First-principles data

one Ru atom on free-standing nanoporous graphene with a H-terminated one-ring pore (6 C atoms removed, 6 rim atoms each bonded to one H), at the transition state for passing through by r2SCAN+rVV10 (remark: a lower path may be missing; an electronic state is unsure) => distortion energy of the sheet 2.02 eV
lone Mg atom on a substrate-free pristine 1H-WSe₂ single layer, at the transition state for passing through by r2SCAN+rVV10 => distortion energy of the sheet 6.07 eV
1H-TaS₂ monolayer, free-standing, with one top-side S point vacancy and one Al atom, at the transition state for passing through by rev-vdW-DF2 => distortion energy of the sheet 3.50 eV
one Ta atom on a freestanding ML h-BN membrane with a tetra-vacancy (B site and its three nearest-neighbour sites empty), at the transition state for passing through by r2SCAN+rVV10 => distortion energy of the sheet 0.10 eV
one In atom on free-standing pristine monolayer 1T-HfS2, at the transition state for passing through by r2SCAN+rVV10 => distortion energy of the sheet 4.35 eV
free-standing pristine h-BN monolayer with one Cr adatom, at the transition state for passing through by r2SCAN+rVV10 => distortion energy of the sheet 12.14 eV
single Ni adatom on free-standing pristine monolayer h-BN under 2% biaxial tensile strain, at the transition state for passing through by r2SCAN+rVV10 => distortion energy of the sheet 8.33 eV
1H-MoS₂ monolayer, free-standing, with one top-side S point vacancy and one Rh atom, at the transition state for passing through by r2SCAN+rVV10 => distortion energy of the sheet 5.83 eV
one Nb atom on free-standing monolayer 1H-MoSe2 with two neighbouring empty Se columns, at the transition state for passing through by r2SCAN+rVV10 => distortion energy of the sheet 1.73 eV
Ni adatom on a free-standing InSe monolayer containing a single top-layer Se vacancy, at the transition state for passing through by r2SCAN+rVV10 => distortion energy of the sheet 0.84 eV
one Cs atom on free-standing pristine monolayer 1H-MoS2, at the transition state for passing through by r2SCAN+rVV10 => distortion energy of the sheet 9.98 eV
single Ir adatom on a free-standing pristine 1T-HfSe₂ monolayer, at the transition state for passing through by r2SCAN+rVV10 => distortion energy of the sheet 2.89 eV
one Co atom on free-standing monolayer InSe with one Se vacancy in the upper face, at the transition state for passing through by r2SCAN+rVV10 => distortion energy of the sheet 0.76 eV
free-standing pristine h-BN monolayer with one V adatom, at the transition state for passing through by r2SCAN+rVV10 => distortion energy of the sheet 11.92 eV
Ni adatom on free-standing O-doped 1H-WS₂ monolayer (one upper-face S replaced by O), at the transition state for passing through by r2SCAN+rVV10 => distortion energy of the sheet 3.77 eV
one Pt atom on a free-standing h-BN sheet, one layer thick, with a 21.8° grain boundary built from 5-7 dislocation cores with N-N bonds, at the transition state for passing through by r2SCAN+rVV10 => distortion energy of the sheet 6.73 eV